trigonal BiCs (space group P3₁21) by DFT-PBE => cell volume per atom 56.1 Å3/atom
La2AlGe2 (space group Amm2) by DFT (r2SCAN) => cell volume per atom 25.0 Å3/atom
tetragonal VZrSb (space group P4/nmm) by DFT (r2SCAN) => cell volume per atom 19.3 Å3/atom
Zr6Ti7B16 (space group Immm) by DFT (r2SCAN) => cell volume per atom 11.2 Å3/atom